Calculated properties

At the PBEsol level, Pd₅Au intermetallic (Cmmm) shows a calculated band gap Eg of 0.0 eV.

At the PBEsol level, a (112̄0) slab of HfAgZn intermetallic (P6̄m2) (9.0 Å slab) shows a near-Fermi-level density of states (DOS, window half-width ≈ 0.2 eV) of 0.992 states/eV per atom.

At the PBEsol level, the (100) surface of ScPt2Si2 (P4/nmm) (5.8 Å film) shows a specific surface energy of 1.7 J/m².

According to rMS-RPBEl, Ti₂Ag₃ intermetallic (P4/nmm) has a magnetization M of 0.1 Bohr magnetons per atom.

According to WC, Sr4Zn2As2BiSb (Cm) has an E_form of -0.9 eV/atom.

According to HSE06, Mg2ZnHg7S6Se4 (C2) has an E_form of -0.5 eV/atom.

According to MACE-MPA-0 (machine-learned potential), KRbCo₄Se₄ (potassium rubidium cobalt selenide) (Cmmm) has a mean atomic volume of 21 Å^3/atom.

At the PBEsol level, a neutral Cl vacancy in Cs₂ThCl₆ (cesium thorium chloride) (P3̄m1) (27-atom simulation cell, with respect to the elemental phases) shows an E_form of 4.4 eV.

At the r2SCAN+rVV10 level, Pd-site Li in FeSi-type PdAl (1 out of 16) (remark: doubtful) shows a substitution energy of 1.3 eV.

According to PET-OMat-S (machine-learned potential), La₃PuBr₁₂ (lanthanum plutonium bromide) (P6̄) has a polycrystalline transverse sound velocity of 1.583 km/s and a Debye temperature from elastic constants of 165.7 K.

At the PBEsol+DMFT level, Zn-site vanadium in zinc telluride (12.5% V doping) shows a maximum PM-phase persistent d-shell moment of 2.986 Bohr magnetons and a highest instantaneous on-site magnetic moment of the d electrons of 3.136 Bohr magnetons.

At the PBEsol level, a neutral N interstitial in ScInAlN3 (P3m1) (48-atom cell) shows a net spin magnetic moment per cell of 1 Bohr magnetons and a maximum site-projected spin moment of 0.345 Bohr magnetons.